Computed values

| Crystal | Symmetry | System | Theory | Mean distance from C to 3 O neighbours (for the defect's C) [Å] |
|---|---|---|---|---|
| α-Al2O3 | R-3c | C on Al's site next to Zn on Al's site, charge +1, C1 symmetry | HSE06 at r²SCAN's lattice | 1.290 |